Formula, Symmetry, Case, expt., Functional, Remark, Result
Sr2Mn2O5, Pbam, -, -, Boltzmann equation in r2SCAN+U, -, "relative contribution of phonon coherences to the lattice thermal conductivity at 300 K (BTE, r2SCAN+U) 8.59 %; r2SCAN+U BTE mode-averaged phonon linewidth normalized by frequency at 300 K 2.19 %"
orthorhombic Cr2BaO4, "Pmmn, No. 59", "double counting: following, kelvin: 600", -, "r2SCAN+DMFT at 600 K, paramagnetic", -, DMFT-calculated electronic gap of the paramagnet 2.9 eV; largest screened local moment along one axis from paramagnetic DMFT 2.90 μ_B; maximum DMFT instantaneous local moment √⟨m_z²⟩ 3.04 μ_B
monoclinic GaLiGe2Te6, "Cc, No. 9", -, -, HSEsol, -, volume per atom 32.6 Å^3/atom
orthorhombic Ca3B2O6, "Pnnm, No. 58", -, "Ca3B2O6 (takedaite, R-3c): density = 3.1 g/cm³ (measured specific gravity)", r2SCAN meta-GGA, -, mass density 2.90 g/cc; decomposition energy ΔE_d (compound minus competing phases) 28 meV per atom; cohesive energy per atom 6.36 eV/atom
orthorhombic TiBaO3, "Amm2, No. 38", (111)-oriented surface, -, r2SCAN meta-GGA, may be polar, surface energy γ 1.42 J/m²
Ni12Pt3Al, P4/mmm, (001) surface, -, r2SCAN meta-GGA, -, surface energy γ 2.35 J/m²
tetragonal Al3Zr5, "I4/mcm, No. 140", (210)-oriented surface, "Al3Zr5 (phase not stated): work function = 3 eV (1550 K, approximate)", r2SCAN meta-GGA, -, WF 3.99 eV
LiMg2Ag2, Cmcm, (001) surface, -, r2SCAN meta-GGA, -, WF 3.83 eV